LDA predicts that ordered Ba$_{0.5}$Sr$_{0.5}$AlGaO$_4$ (P-3) has a mean electronic dielectric constant ε$_∞$ of 3.283, a direction-averaged n(0) of 1.812 and a birefringence (n$_e$ − n$_o$) of -0.048.
LDA predicts that Ca2CdI6 (P-31m) has a mean electronic dielectric constant ε$_∞$ of 4.669, a direction-averaged n(0) of 2.161 and a birefringence (n$_e$ − n$_o$) of -0.102.
PBEsol predicts that tin mercury sulfide (SnHgS$_2$) (P3m1) (remark: doubtful) has a mean electronic dielectric constant ε$_∞$ of 8.804 and a direction-averaged n(0) of 2.967.
PBEsol gives Li$_4$S$_3$OH$_4$ (Pm) a mean electronic dielectric constant ε$_∞$ of 3.272 and a direction-averaged n(0) of 1.809.
r2SCAN predicts that Mg2HgZnTe3S (Cm) has a mean electronic dielectric constant ε$_∞$ of 6.738 and a direction-averaged n(0) of 2.596.
PBEsol predicts that Mg2Si2PSbAs2 (C2) (-3% biaxial strain in the (001) plane) (remark: doubtful) has a mean electronic dielectric constant ε$_∞$ of 11.13 and a direction-averaged n(0) of 3.337.
r2SCAN predicts that Tl$_4$AgBr$_3$I$_2$ (C2/m) has a mean electronic dielectric constant ε$_∞$ of 5.051 and a direction-averaged n(0) of 2.247.
PBEsol gives lanthanum nickel antimonide (LaNiSb) (F-43m) (remark: doubtful) a mean electronic dielectric constant ε$_∞$ of 21.16, an isotropic average of the lattice thermal conductivity tensor at 300 K of 2.577 W m⁻¹ K⁻¹, an average lattice thermal conductivity of the isotopically pure crystal at 300 K of 2.593 W m⁻¹ K⁻¹ and a direction-averaged n(0) of 4.600.
PBEsol predicts that In2Ga4AlP7 (Imm2) (+2% uniaxial strain along [100]) (remark: doubtful) has a mean electronic dielectric constant ε$_∞$ of 10.61 and a direction-averaged n(0) of 3.258.
r²SCAN+D3(BJ) gives zinc tantalate (P4$_2$/mnm) (+1.5% uniaxial strain parallel to [001]) a mean electronic dielectric constant ε$_∞$ of 5.132, a direction-averaged n(0) of 2.265 and a birefringence (n$_e$ − n$_o$) of 0.087.
PBEsol predicts that caesium iodate (R3m) has a mean electronic dielectric constant ε$_∞$ of 3.699, a direction-averaged n(0) of 1.923 and a birefringence (n$_e$ − n$_o$) of -0.133.
r2SCAN predicts that sodium silver bismuth chloride (NaAg$_2$BiCl$_6$) (R3) has a mean electronic dielectric constant ε$_∞$ of 3.658, a direction-averaged n(0) of 1.913 and a birefringence (n$_e$ − n$_o$) of -0.044.
PBEsol gives ordered SiSe$_{0.5}$S$_{1.5}$ (C2) a mean electronic dielectric constant ε$_∞$ of 5.806, an isotropic average of the lattice thermal conductivity tensor at 300 K of 7.628 W m⁻¹ K⁻¹, an average lattice thermal conductivity of the isotopically pure crystal at 300 K of 7.822 W m⁻¹ K⁻¹ and a direction-averaged n(0) of 2.410.
LDA predicts that IrAsSe (P213) has a mean electronic dielectric constant ε$_∞$ of 17.65, a direction-averaged n(0) of 4.201 and a birefringence (n$_e$ − n$_o$) of 0.000.
r²SCAN+D3(BJ)-ATM gives MgLa2SiO6 (I4/m) (+2.4% biaxial strain in the (001) plane) a mean electronic dielectric constant ε$_∞$ of 4.361, a direction-averaged n(0) of 2.088 and a birefringence (n$_e$ − n$_o$) of 0.019.
r2SCAN gives ordered Hf$_{0.5}$Zr$_{0.5}$O$_2$ (Pc) a mean electronic dielectric constant ε$_∞$ of 4.871 and a direction-averaged n(0) of 2.207.
r2SCAN predicts that H2Ba2SOI2 (Cm) has a mean electronic dielectric constant ε$_∞$ of 3.772 and a direction-averaged n(0) of 1.942.
r2SCAN gives RbTlHfF6 (P312) (on the lattice of CsTlHfF6) a mean electronic dielectric constant ε$_∞$ of 2.022, a direction-averaged n(0) of 1.422 and a birefringence (n$_e$ − n$_o$) of -0.080.
PBEsol gives BaMgAsBr (P4/nmm) ((110) biaxial strain, ε = -2%) (remark: doubtful) a mean electronic dielectric constant ε$_∞$ of 7.396 and a direction-averaged n(0) of 2.720.
r2SCAN gives KIBr$_2$ (R-3m) a mean electronic dielectric constant ε$_∞$ of 3.604, a direction-averaged n(0) of 1.898 and a birefringence (n$_e$ − n$_o$) of 0.645.
r2SCAN predicts that CsAg2Cl2I (P21/m) has a mean electronic dielectric constant ε$_∞$ of 3.297 and a direction-averaged n(0) of 1.816.
SG4 gives lead cadmium sulfide (Pb$_2$CdS$_3$) (Immm) (remark: doubtful) a mean electronic dielectric constant ε$_∞$ of 14.41 and a direction-averaged n(0) of 3.796.
SG4 gives rubidium indium iodide (RbIn$_4$I$_5$) (I4/m) a mean electronic dielectric constant ε$_∞$ of 6.038 and a direction-averaged n(0) of 2.457.
r2SCAN predicts that SrCa2PbTeSe3 (Pm) has a mean electronic dielectric constant ε$_∞$ of 6.460 and a direction-averaged n(0) of 2.542.